Calculations on CaYCuTe3 [P21/m] with HSE06 + SOC yield a undoped carriers of each sign (600 K) of 7.1e+15 per cm³ and a undoped carriers of each sign (900 K) of 2.6e+17 per cm³.

With DFT (r2SCAN), we obtain for orthorhombic K2 O3 Ti1 [Cmcm, orthorhombic] an electron Frohlich coupling of 6.10, a hole Frohlich coupling of 6.56 and a mean longitudinal polar phonon of 47 meV.